DFT results

monoclinic tantalum niobium oxide TaNbO4 (C2/m) by DFT-r2SCAN -> magnetization M 0.00 μB per atom
monoclinic Y2Fe2Si2B (C2/m) by DFT-r2SCAN -> formation energy per atom -0.57 eV atom⁻¹
trigonal scandium gallium oxide Sc6Ga2O (P-3m1) by r2SCAN+rVV10 -> largest local moment 0.26 μ_B, saturation magnetization 0.24 T, magnitude of the spin polarization at the Fermi level 38 %, energy of the lowest non-ferromagnetic order relative to the ferromagnetic state 11 meV per magnetic atom
NaCuSe2 (Pnnm), (100) surface by DFT-r2SCAN -> surface energy 0.31 J/m^2
tetragonal ZnBeSi2N4 (I-4), neutral nitrogen vacancy (V_{N}), N-rich chemical potentials by DFT-r2SCAN -> ΔE_f 5.20 eV
LaNi2AsN (Cmcm) by DFT-r2SCAN -> surface energy of the most stable facet and termination in the N-rich limit 0.94 J/m^2
monoclinic Ga5As3Te3 (Cm) by r2SCAN+rVV10 -> modulus of rigidity (G) 33 GPa, tensile modulus 83 GPa
tetragonal AgIn3Sb2Te2 (P-4m2) by the study of doping limits (r2SCAN, against HSE06's band edges) -> depth of the n-type pinning level below the bottom of the conduction band -0.48 eV, E_F − E_V at the p-type doping limit 0.20 eV, lesser of the p-type doping limit above E_V and the n-type doping limit below E_C -0.48 eV